Calculations on Cu5Al3 (P3m1) with PET-OMat-S (machine-learned potential) yield a shear modulus (Hill average) of 38.25 GPa, a Young's modulus (Hill average) of 103.4 GPa, an elastic constant C11 of 159.0 GPa, an elastic constant C12 of 97.23 GPa, an elastic constant C13 of 81.60 GPa and an elastic constant C33 of 205.9 GPa.
With r2SCAN+rVV10, we obtain for Ti4IrNi3 (R-3m) (-0.8% biaxial strain in the (0001) plane) a density of states within about 0.2 eV of the Fermi level of 1.117 states/eV per atom, an energy relative to the unstrained cell of 1.356 meV/atom and a mean in-plane stress, positive in tension of -2.026 GPa.